Calculated properties

Crystal & Case & Functional & Remark & Core-level Zn 2p3/2 binding-energy shift (relative to the substrate's own line) [eV] & Initial-state part of the Zn 2p3/2 shift (relative to the substrate's own line) [eV] & Final-state (screening) part of the Zn 2p3/2 shift (relative to the substrate's own line) [eV] \\
\hline
pristine am-InGaZnO$_4$ surface & surface Zn atom (bonded to H and 3 O; 1.1 Å below the adsorbate-free surface's top heavy atom) beside intact adsorbed SiH2I2, 0.86 nm⁻² coverage & r2SCAN ΔSCF on r2SCAN+rVV10 geometries & its lab check passed, but had no case like this; one small patch, and a learned potential made the glass; at best metastable, as a reacted form is lower & 1.27 & 1.34 & -0.07 \\